First-principles data

W(110) (bare) against a-Si3N4 terminated by NH2 at 4.3 per nm² and NH at 4.3 per nm², initial uptake of HfI4 after the inhibitor aniline (100 Pa; a layer with a one-molecule gap in each cell wherever it stays), precursor at 10 Pa by transition-state theory on optB88-vdW//r2SCAN+rVV10 (no better than guessing on published processes) (remark: r2SCAN+rVV10 missed its lab check on sticking probabilities; first steps on ideal surfaces, not a film's selectivity; one patch of a glass that a learned potential made; the slab has a lower form; this approach missed its lab check on selectivity; uptake on Si3N4 may be too high; uptake on W(110) may be too high) -> log10(R_W(110)/R_Si3N4) for uptake at 150 °C 0.0, log10(R_W(110)/R_Si3N4) for uptake at 250 °C 0.0, log10(R_W(110)/R_Si3N4) for uptake at 350 °C 0.0